Calculated properties

At the MS-PBEl level, Y3As2Bi in P-3m1, No. 164 (ordered P-3m1 structure with 17% unlike-atom pairs) (remark: doubtful: it includes the strain energy of another functional's geometry) shows an energy measured from that of the P-3m1 ordering with an unlike-pair fraction of 33% of -1.671 meV atom⁻¹.
According to PET-MAD-S 1.6+D3(BJ) (machine-learned potential), Fr2KI3 in P-3m1, No. 164 (ordered P-3m1 structure with 17% unlike-atom pairs) has an energy measured from that of the P-3m1 ordering with an unlike-pair fraction of 33% of -1.039 meV atom⁻¹.